LiBiSeTe(100) slab [Pmn21, #31], 4.4 Å thick by DFT-PBEsol -> mean nearest-neighbour (NN) spacing 2.751 angstrom, slab thickness d between the centres of the outermost atoms 3.788 angstrom, closest atom–atom distance 2.541 angstrom
cadmium magnesium oxide (CdMgO2) [R-3m, #166], (10-10)-oriented surface, 5.4 Å thick by DFT-PBEsol -> mean nearest-neighbour (NN) spacing 1.994 angstrom, slab thickness d between the centres of the outermost atoms 7.763 angstrom, closest atom–atom distance 1.881 angstrom